Computed values

clean Si0.5Ge0.5(100)-p(2×2) with buckled dimers, O atom (bonded to H and C, and to Si of the surface) of intact adsorbed EtOH, at a coverage of 0.82/nm² by HSE06 ΔSCF on r2SCAN+rVV10 geometries (remark: one random arrangement of the alloy) → O 1s binding energy (referenced to the vacuum level of the adsorbate-free surface, calibrated to one measured line) 539.56 eV
GaN, Ca(Ga)-Mg(Ga) complex, ground-state configuration in each charge state by DD-r2SCAN (remark: the pair may not be bound; not checked against measurements) → trap level Et − Ev (−/2−) 1.61 eV, pressure derivative of the (-1/-2) level position above the valence-band maximum 5 meV/GPa, pressure derivative of the (-1/-2) level depth below the conduction-band minimum 33 meV/GPa
wz-ZnO with a cation-site Mn concentration of 4.17%, no applied stress, one quasirandom Zn46Mn2O48 supercell, single-domain homogeneous reversal by way of the h-BN-type structure by HSE06 on r2SCAN+rVV10 geometries (remark: a structure has almost no gap, so the k-mesh may be too coarse) → theoretical bandgap energy (at the transition state) 1.53 eV
bond scission step MoN(PF3)* → Mo(PF3)* + N* on the Mo/N-terminated (001) facet of β-Mo2N by harmonic transition-state theory on optB88-vdW//rev-vdW-DF2 (remark: the same calculation in rev-vdW-DF2 missed its lab check on barriers; a ligand is bound by another atom than usual) → log10 of the forward rate constant in s⁻¹ at 200 °C 3.7, log10 of the forward rate constant in s⁻¹ at 300 °C 5.3, log10 of the forward rate constant in s⁻¹ at 400 °C 6.4
(001)-oriented polar orthorhombic ZrO2 (space group Pca2_1) between short-circuited titanium-terminated TiN(111) electrodes, 8 cation planes thick, rock-salt TiN strained to fit the film, abrupt single-domain model, polarization counted from cubic fluorite, with 1 O added for each outermost cation at its top interface, at the bottom electrode by spin-polarized r2SCAN+rVV10 on geometries relaxed without spin (remark: the same calculation in r2SCAN+rVV10 missed its lab check; includes any change in the interface's bonding) → ferroelectric modulation of the electron barrier height (polarisation away from minus towards the electrode) 0.41 eV
amorphous GaZnO_x (Ga/Zn = 1/1), O atom (bonded to 1 Ga and 3 Zn; 2.84 Å from the defect) at an O vacancy (charge 0; the missing O was bonded to 1 Ga and 2 Zn; nearest metals Ga at 1.5 Å, Zn at 1.8 Å, Zn at 2.1 Å, Ga at 2.8 Å and Ga at 3.3 Å) by LAK on r2SCAN geometries (remark: such values missed their lab check; a learned potential made the glass) → NQCC C_Q for ¹⁷O 3.23 MHz
amorphous indium gallium zinc oxide with an atomic ratio of In:Ga:Zn = 10:1:1, metal with a share of the trapped electrons at an O vacancy holding one H (charge -1; with two electrons trapped on metals) by LAK ΔSCF on r2SCAN geometries (remark: not checked against measurements; a learned potential made the glass; most sites may ionize in a larger cell; some sites aren't minima in HSE06; some sites include a lasting rearrangement of the glass; most sites are probably less stable than at charge +1) → 1σ width of the Ga 2p core-level shift (CLS) distribution for the 7 sites where that species is Ga 0.23 eV, 1σ width of the In 3d core-level shift (CLS) distribution for the 33 sites where that species is In 0.25 eV
[Bi(NH2OH)2(H2O)6]³⁺(aq), distorted dodecahedral, singlet, ligand bound by 2 O on N, protonated at amine N ×2; ligand, in any protonation state: hydroxylamine by B3LYP-D4/C-PCM with no outer waters → O–H bond length for the most positively charged H 0.972 Å, ZPE 611.0 kJ/mol, CN_Bi 8
amorphous indium gallium zinc oxide with an atomic ratio of In:Ga:Zn = 5:1:6, O atom (bonded to 2 In and 2 Zn; 2.74 Å from the defect) at an O vacancy holding one H (charge +1; as H on metal; the missing O was bonded to 3 In and 1 Zn; nearest metals Zn at 2.0 Å, In at 2.3 Å, In at 2.4 Å, In at 2.8 Å and In at 2.8 Å) by LAK on r2SCAN geometries (remark: such values missed their lab check; a learned potential made the glass) → NQCC C_Q for ¹⁷O 2.15 MHz
fluorinated hexagonal La2O3(0001) with F in a reconstructed form, loaded with 1.7 HF molecules per nm², A = 1.20 nm² per surface cell by r2SCAN+rVV10 (remark: a rebuilt layer, which a real surface needn't reach; from a provisional projection) → average per-bond F–La ICOHP of introduced fluorine (coordinated by 4 La, at least one exceeding its height by more than 0.6 Å) -2.21 eV, mean ICOBI per F–La bond for added F coordinated to 4 La and lying more than 0.6 Å below at least one of them 0.24
AlN, Ga(Al)-S(N) complex, charge 0, spin 1/2, about Cs symmetry, nucleus: Al with 4 N at 1.87 to 1.90 Å, 4.93 Å from the atom with the most spin, mean of 2 alike by DD-PBE0 on HSE06 geometries → e²qQ/h of ²⁷Al 2.28 MHz, spin-up minus spin-down electron count in the atom's Voronoi cell 0.009 electrons
reaction Ni(CH2CHCH2)(Cp)* → Ni(CH2CHCH2)* + (Cp)* on Ni/Si-terminated NiSi(111) precovered with 2.6 Si per nm², lateral cell area: 1.16 nm² by harmonic transition-state theory on RPBE//rev-vdW-DF2 (remark: DFT didn't follow the whole path; may be too fast, as any rise to the separated fragments isn't counted) → log10 of the forward rate constant in s⁻¹ at 200 °C 2.3, log10 of the forward rate constant in s⁻¹ at 300 °C 4.3, log10 of the forward rate constant in s⁻¹ at 400 °C 5.6